First-principles data

Mg4HfAu5 (P4/mmm) by DFT (r2SCAN) => calculated band gap with spin-orbit coupling 0.00 eV
Ba2La2Bi2P (I4/mmm) by r2SCAN+rVV10 => mean Bader charge (Ba) 1.28 e, mean Bader charge (La) 1.46 e, mean Bader charge (Bi) -1.82 e, mean Bader charge (P) -1.84 e
CsNa2PuI6 (R3) by r2SCAN+rVV10 shifted to the HSE06 gap => refractive index at long wavelengths 1.81, electronic permittivity 3.28, refractive index at 589 nm 1.86, birefringence at long wavelengths 0.010, birefringence at 589 nm 0.012, Abbe number 25
Ba2CoIr3O12 (C2/m) by r2SCAN+U => volume 13.4 Å³ per atom
MnCoB2 (Pmn2_1) by DFT (r2SCAN) => plasma frequency 1.70 eV, rms Fermi velocity 1.90 ×10⁵ m/s, resistivity times mean free path 34.5 ×10⁻¹⁶ Ω m², lowest plasma frequency 1.04 eV, highest plasma frequency 2.21 eV, resistivity times mean free path along best axis 22.0 ×10⁻¹⁶ Ω m²
TbMoO4Br (P-1) by r2SCAN shifted to the HSE06 gap => refractive index at 589 nm (at 5° from b) 1.99, refractive index at 589 nm (at 13° from a) 2.11, refractive index at 589 nm (nearly perpendicular to the ab plane) 2.14
IOCl (P2_1/c) by r2SCAN+rVV10 => mean Bader charge (I) 1.49 e, mean Bader charge (Cl) -0.49 e, mean Bader charge (O) -1.00 e
Ta2Ni9Au (P4/mmm) by DFT (r2SCAN) => states at the Fermi level 0.25 per eV per atom
C30H26F8S2 (P-1) by r2SCAN+rVV10 => energy above hull 197 meV/atom, cohesive energy 4.92 eV/atom, density 1.64 g/cm³
ErCuP2 (Pnma) by DFT (r2SCAN) => states at the Fermi level 0.12 per eV per atom
Ni3Pt2Cu2 (C2/m) by DFT (r2SCAN) => mean Bader basin volume (Ni) 10.5 Å³, mean Bader basin volume (Pt) 16.7 Å³, mean Bader basin volume (Cu) 10.7 Å³
CaNiIn4 (Pmma) by DFT (r2SCAN) => formation energy -0.34 eV per atom